Simulation summary

When LaAlTe$_{2}$ [Pm] (-2.4% strain applied along the [001] axis) is calculated with DFT-r2SCAN, the lowest optical phonon at the zone centre (negative if imaginary) is 76.65 cm⁻¹. When ordered Cd$_{0.6}$Zn$_{0.4}$Te [Imm2] is calculated with PET-OMat-S+D3(BJ) (machine-learned potential), the volume is 32 Å³ per atom. We ran PET-OMAD-S+D3(BJ) (machine-learned potential) on CaAg$_{2}$Se$_{2}$ [P$\bar{3}$m1] and found that its bulk modulus is 66 GPa. We ran TASK on ordered GeSe$_{0.5}$Te$_{0.5}$ [R3m] and found that its mean electron effective mass is 0.23 electron masses.